non-crystalline InGaZnO₄ formed by cooling at 270 kelvin per picosecond, O atom (neighbours Zn at 1.93 Å (which has 4 O), Zn at 2.09 Å (4 O), In at 2.18 Å (4 O), In at 2.23 Å (6 O); 3.15 Å from the defect) at an O vacancy (charge 0; the missing O was bonded to 2 In and 1 Ga; nearest metals In at 1.7 Å, In at 1.8 Å, Ga at 2.4 Å, Ga at 3.5 Å and In at 3.7 Å), spectral broadening 1 eV, measured ZnO peak used as the energy calibration standard by LAK with a full core hole on r²SCAN geometries (remark: not checked against measurements; a learned potential made the glass; includes a lasting rearrangement of the glass) -> O K-edge absorption cross section at the 1st of 4 peaks 0.92 Mb, σ_abs at O K-edge peak 2 of 4 0.64 Mb, O K-edge NEXAFS cross section at the 3rd of 4 maxima 0.56 Mb, O K-edge XAS peak cross-section (peak 4 of 4) 0.37 Mb
a-In-Ga-O (cation ratio In:Ga = 2:1), mean spectrum of 8 random O atoms, quenched, defect-free, sample ID 1, 1 eV broadening applied, energy calibrant: measured ZnO peak by r²SCAN with half a core hole (remark: not checked against measurements; a learned potential made the glass) -> O K-edge absorption cross section at the 1st of 2 peaks 1.01 Mb, σ_abs at O K-edge peak 2 of 2 0.42 Mb